DFT results

r²SCAN predicts that monoclinic La6SbPSe4 in C2/m (in the unit cell of La6AsPSe4) has a density of states within about 0.4 eV of the Fermi energy of 0.467 states/eV per atom.